Calculated properties

Task: estimate the r2SCAN + SOC result for FePdAu$_{2}$ (P4/mmm).
Answer: magnetic anisotropy constant 0.47 MJ/m³, magnetic anisotropy energy 0.18 meV per magnetic atom, magnetic anisotropy field 1.9 T, magnetic hardness parameter 1.23 and bound on the energy product 79 kJ/m³

Q: What does r2SCAN + SOC give for FeCoAlSi (Pmmm)?
A: The magnetic anisotropy constant is 0.016 MJ/m³ and the magnetic anisotropy energy is 0.0044 meV per magnetic atom.

Task: estimate the r2SCAN + SOC result for TiVSb (Pmmn).
Answer: magnetic anisotropy constant 0.26 MJ/m³ and magnetic anisotropy energy 0.088 meV per magnetic atom

Q: What does r2SCAN + SOC give for MnPt$_{6}$Al (P4/mmm)?
A: The magnetic anisotropy constant is -0.33 MJ/m³ and the magnetic anisotropy energy is -0.25 meV per magnetic atom.

Q: What does r2SCAN + SOC give for Hf$_{2}$MnCu (P4/mmm)?
A: The magnetic anisotropy constant is 11.9 MJ/m³, the magnetic anisotropy energy is 5.2 meV per magnetic atom, the magnetic anisotropy field is 90 T, the magnetic hardness parameter is 11.56 and the bound on the energy product is 22 kJ/m³.

Task: estimate the r2SCAN + SOC result for Zr$_{5}$Mn$_{4}$Zn (P4/mmm).
Answer: magnetic anisotropy constant 0.29 MJ/m³ and magnetic anisotropy energy 0.086 meV per magnetic atom

Task: estimate the r2SCAN + SOC result for V$_{6}$Mn$_{5}$Ga (Immm).
Answer: magnetic anisotropy constant 0.064 MJ/m³ and magnetic anisotropy energy 0.0060 meV per magnetic atom

Task: estimate the r2SCAN + SOC result for Ni2PtAu (P4/mmm).
Answer: magnetic anisotropy constant 2.52 MJ/m³, magnetic anisotropy energy 0.43 meV per magnetic atom, magnetic anisotropy field 15 T, magnetic hardness parameter 4.22 and bound on the energy product 35 kJ/m³

Task: estimate the r2SCAN + SOC result for Fe14CoGe (Cmmm).
Answer: magnetic anisotropy constant 0.48 MJ/m³, magnetic anisotropy energy 0.037 meV per magnetic atom, magnetic anisotropy field 0.50 T, magnetic hardness parameter 0.32 and bound on the energy product 752 kJ/m³

Task: estimate the r2SCAN + SOC result for Fe$_{3}$Pd$_{4}$ (C2/m).
Answer: magnetic anisotropy constant 0.19 MJ/m³, magnetic anisotropy energy 0.038 meV per magnetic atom, magnetic anisotropy field 0.37 T, magnetic hardness parameter 0.38 and bound on the energy product 265 kJ/m³

Task: estimate the r2SCAN + SOC result for Fe$_{2}$CoPt$_{8}$ (C2/m).
Answer: magnetic anisotropy constant 1.18 MJ/m³, magnetic anisotropy energy 0.39 meV per magnetic atom, magnetic anisotropy field 3.5 T, magnetic hardness parameter 1.44 and bound on the energy product 142 kJ/m³

Q: What does r2SCAN + SOC give for FeSb$_{2}$ (iron diantimonide) (I4/mcm)?
A: The magnetic anisotropy constant is -1.28 MJ/m³ and the magnetic anisotropy energy is -0.49 meV per magnetic atom.

Q: What does r2SCAN + SOC give for ScCm(BO$_{3}$)$_{2}$ (R$\bar{3}$)?
A: The magnetic anisotropy constant is 0.30 MJ/m³ and the magnetic anisotropy energy is 0.21 meV per magnetic atom.

Q: What does r2SCAN + SOC give for Fe$_{5}$B$_{3}$ (I4/mcm)?
A: The magnetic anisotropy constant is -0.20 MJ/m³ and the magnetic anisotropy energy is -0.018 meV per magnetic atom.

Q: What does r2SCAN + SOC give for Cu2Sb-type MnFeAs?
A: The magnetic anisotropy constant is -1.05 MJ/m³ and the magnetic anisotropy energy is -0.14 meV per magnetic atom.

Q: What does r2SCAN + SOC give for Y$_{3}$FeC$_{3}$ (Cmcm)?
A: The magnetic anisotropy constant is 0.065 MJ/m³ and the magnetic anisotropy energy is 0.045 meV per magnetic atom.

Task: estimate the r2SCAN + SOC result for VFe$_{3}$As$_{4}$ (Pm).
Answer: magnetic anisotropy constant 0.20 MJ/m³, magnetic anisotropy energy 0.036 meV per magnetic atom, magnetic anisotropy field 1.6 T, magnetic hardness parameter 1.62 and bound on the energy product 19 kJ/m³

Task: estimate the r2SCAN + SOC result for Sc$_{2}$FeRu$_{3}$ (R$\bar{3}$m).
Answer: magnetic anisotropy constant -1.20 MJ/m³ and magnetic anisotropy energy -0.71 meV per magnetic atom

Q: What does r2SCAN + SOC give for Mn$_{2}$Co$_{2}$NiPtGa$_{2}$ (P$\bar{4}$m2)?
A: The magnetic anisotropy constant is -0.12 MJ/m³ and the magnetic anisotropy energy is -0.014 meV per magnetic atom.

Task: estimate the r2SCAN + SOC result for Sc$_{2}$Co$_{3}$Al (R$\bar{3}$m).
Answer: magnetic anisotropy constant 0.12 MJ/m³ and magnetic anisotropy energy 0.022 meV per magnetic atom

Q: What does r2SCAN + SOC give for ZrNb$_{2}$Mn$_{3}$ (P4/mmm)?
A: The magnetic anisotropy constant is 0.55 MJ/m³, the magnetic anisotropy energy is 0.11 meV per magnetic atom, the magnetic anisotropy field is 2.4 T, the magnetic hardness parameter is 1.44 and the bound on the energy product is 67 kJ/m³.

Q: What does r2SCAN + SOC give for Y$_{2}$Co$_{3}$Ge$_{5}$ (Ibam)?
A: The magnetic anisotropy constant is 0.035 MJ/m³ and the magnetic anisotropy energy is 0.036 meV per magnetic atom.

Task: estimate the r2SCAN + SOC result for LiSrMoF$_{6}$ (P312).
Answer: magnetic anisotropy constant 0.53 MJ/m³, magnetic anisotropy energy 0.43 meV per magnetic atom, magnetic anisotropy field 5.0 T, magnetic hardness parameter 3.04 and bound on the energy product 14 kJ/m³

Q: What does r2SCAN + SOC give for V$_{4}$OF$_{11}$ (P1)?
A: The magnetic anisotropy constant is 0.024 MJ/m³ and the magnetic anisotropy energy is 0.0075 meV per magnetic atom.

Task: estimate the r2SCAN + SOC result for Fe2Sc3B2N3 (I4/mmm).
Answer: magnetic anisotropy constant 0.0088 MJ/m³ and magnetic anisotropy energy 0.0029 meV per magnetic atom

Task: estimate the r2SCAN + SOC result for Ni$_{2}$PtAl (I$\bar{4}$m2).
Answer: magnetic anisotropy constant 2.56 MJ/m³, magnetic anisotropy energy 0.40 meV per magnetic atom, magnetic anisotropy field 28 T, magnetic hardness parameter 7.74 and bound on the energy product 11 kJ/m³

Q: What does r2SCAN + SOC give for MnNi$_{4}$Sn (C2/m)?
A: The magnetic anisotropy constant is 0.26 MJ/m³ and the magnetic anisotropy energy is 0.12 meV per magnetic atom.

Q: What does r2SCAN + SOC give for Fe$_{5}$Ni$_{5}$Cu$_{2}$ (C2/m)?
A: The magnetic anisotropy constant is 0.097 MJ/m³, the magnetic anisotropy energy is 0.0082 meV per magnetic atom, the magnetic anisotropy field is 0.16 T, the magnetic hardness parameter is 0.23 and the bound on the energy product is 175 kJ/m³.

Q: What does r2SCAN + SOC give for C$_{10}$H$_{22}$MnN$_{4}$O$_{16}$P$_{4}$ (P$\bar{1}$)?
A: The magnetic anisotropy constant is 0.0059 MJ/m³ and the magnetic anisotropy energy is 0.019 meV per magnetic atom.

Q: What does r2SCAN + SOC give for MnRu$_{4}$Al$_{5}$ (P4/mmm)?
A: The magnetic anisotropy constant is -0.12 MJ/m³ and the magnetic anisotropy energy is -0.10 meV per magnetic atom.

Task: estimate the r2SCAN + SOC result for MoMnP (Pnma).
Answer: magnetic anisotropy constant 0.43 MJ/m³ and magnetic anisotropy energy 0.10 meV per magnetic atom

Task: estimate the r2SCAN + SOC result for In$_{3}$CrF$_{6}$ (P4/mnc).
Answer: magnetic anisotropy constant -0.0084 MJ/m³ and magnetic anisotropy energy -0.0091 meV per magnetic atom